Computed values

We ran r²SCAN+rVV10 on the CH4 adsorption complex on clean Au(111) (coverage 0.86 per nm², intact) (remark: the real surface's reconstruction is left out) and found that its shortest adsorbate-surface H(ads)···Au(surf) contact (non-bonded) is 3.17 Å and its largest-magnitude change in C-H bond length on adsorption (signed) is 0.003 Å.